Calculated properties

Al replacing Ge or Si at the interface between Si$_{0.75}$Ge$_{0.25}$ and the Si(001) substrate (0.84×10¹⁴ cm⁻²) was studied in r²SCAN (remark: the alloy is an ordered stand-in), where its ΔE$_{seg}$ (bulk Si → interface) equals -0.14 eV and its interface segregation energy with respect to a bulk-like site in Si$_{0.75}$Ge$_{0.25}$ equals 0.05 eV.
Within r²SCAN, PdGe on GaAs(110) is found to have an energy per unit interface area of 0.88 J/m^2.
Within r2SCAN+rVV10 with HSE06 band edges, LaH$_2$ (111) [Fm-3m] deposited on Mg$_4$Nb$_2$O$_9$ (0001) [P-3c1] (remark: this method failed a lab check: a barrier's change between two metals on one substrate) is found to have an n-type barrier height of 1.58 eV and a p-type barrier height of 3.67 eV.
Within r2SCAN+rVV10, CuAu$_3$ (100) [Pm-3m]/SrN$_2$O$_6$ (100) [Pa-3] is found to have a d$_{min}$ (film–substrate) of 2.07 Å and an interface dipole potential of 0.11 eV.